Calculated properties

When Al3VO7 (R3m) is calculated with PET-MAD-S 1.6 (machine-learned potential), the C44 is 73.36 GPa, the Poisson's ratio (Voigt–Reuss–Hill average) is 0.312, the polycrystalline P-wave velocity is 8.697 km s⁻¹, the transverse sound velocity v_t of the polycrystalline aggregate is 4.545 km s⁻¹ and the Debye temperature Θ_D from the average sound velocity is 681.6 K.
When CsCl-type AlFe (strained +1.5% in shear between [001] and [110]) is calculated with MACE-MPA-0 (machine-learned potential), the strain-induced change in total energy is 1.162 meV atom⁻¹ and the stress in shear is 2.127 GPa.
When LaSO (Cmce) (strained +2.4% in shear between [100] and [001]) is calculated with evGW0@r2SCAN, the computed lowest direct band-gap energy E_dir is 4.119 eV.
We ran r²SCAN on GaLu4Cd3 (P4/mmm) and found that its density is 9.805 g/cc, its mean nearest-neighbour distance is 3.107 Å, its a-axis length is 3.600 Å, its unit-cell parameter c is 14.46 Å and its mean distance between the Cd site and its first-shell neighbors is 3.302 Å.
We ran MACE-MPA-0 (machine-learned potential) on In4GaP5 (R-3m) and found that its formation energy per atom is 0.00 eV per atom.
We ran r2SCAN+rVV10 on Ag4CuCo3 (P3m1) and found that its formation energy per atom is 0.26 eV per atom.
When EuIn2 (Imma) (on the lattice of EuCd2) is calculated with PBEsol, the bulk modulus B_0 is 58 GPa.
We ran PBE0 on ordered MgS0.125Se0.875 (P3m1) and found that its computed lowest direct band-gap energy E_dir is 4.394 eV.
We ran optB88-vdW on SrBaBi (I4/mmm) (on the lattice of SrBaSb) and found that its D(E) averaged from about 0.2 eV below to about 0.2 eV above E_F is 0.465 states/eV per atom.
When Co7Cr (P-6m2) is calculated with PBEsol (remark: doubtful), the VRH shear modulus G is 134.4 GPa, the polycrystalline Young's modulus (Hill) is 339.1 GPa, the C11 is 422.6 GPa, the C12 is 163.5 GPa, the C13 is 119.7 GPa and the C33 is 477.4 GPa.
When KLiPb2S3 (Cm) is calculated with HSE06 (remark: doubtful), the orientationally averaged effective hole mass (harmonic average) is 2.463 m_0.
We ran vdW-DF-cx on cubic Hf3N4 (I-43d) ((110) in-plane biaxial strain of +3%, no out-of-plane cell relaxation) and found that its computed lowest direct band-gap energy E_dir is 1.019 eV. Experimentally, unstrained Hf3N4 (cubic Th3P4 type, I-43d) has a band gap of 1.8 eV (nearly direct; spectroscopy combined with theory, soft X-ray spectroscopy).
When Mn3Co4 (I4/mmm) is calculated with r²SCAN, the a-axis length is 2.852 Å, the unit-cell parameter c is 20.10 Å, the density is 8.137 g/cc, the mean nearest-neighbour distance is 2.438 Å and the shortest Co nearest-neighbor distance is 2.380 Å.
When ordered Hg0.5Zn0.5S (P63mc) is calculated with PET-OMat-S (machine-learned potential), the V/N is 23.4 Å3/atom.
When CdCr2VO6 (R3) (+3% uniaxial strain along [11-20], other dimensions held) is calculated with MACE-MPA-0 (machine-learned potential), the strain-induced change in total energy is 8.669 meV atom⁻¹ and the uniaxial stress σ (positive in tension) is 8.142 GPa.
We ran MVS on Au2Pd (Cmcm) and found that its computed band gap is 0.00 eV.